{"formula": "FeMoS4Cl", "sg": "P4/nmm", "xc": "rVV10", "compression modulus [GPa]": 25}
{"formula": "Ga3Hf2", "sg": "Cmcm", "case": "-0.75% strain applied along the [010] axis", "xc": "PBEsol", "density of states within about 0.2 eV of the Fermi energy [states/eV per atom]": 0.369, "stress along the uniaxial loading direction (positive for tension) [GPa]": -1.398}
{"formula": "hexagonal lanthanum oxysulfide", "xc": "r2SCAN", "remark": "without LO-TO splitting", "highest phonon wavenumber at q = 0 (without LO–TO splitting) [cm⁻¹]": 408}
{"formula": "AsHSr", "sg": "R3m", "case": "(0001) in-plane biaxial strain of -0.75%", "xc": "PBEsol", "volume [A^3/atom]": 21}
{"formula": "Ta3W5", "sg": "R32", "xc": "PBEsol", "E_f [eV per atom]": 0.0}
{"formula": "Ga7Ti", "sg": "Fm-3m", "case": "(001) in-plane biaxial strain of +0.5%", "xc": "PBEsol+SOC", "volume [A^3/atom]": 16}
{"formula": "Cu2Ni3Sn2", "sg": "C2/m", "case": "at a pressure of 6 GPa", "xc": "SevenNet-l3i5 (machine-learned potential)", "volume [A^3/atom]": 15}
{"formula": "Co6TaW", "sg": "I4mm", "xc": "HSE06", "computed band gap [eV]": 0.0}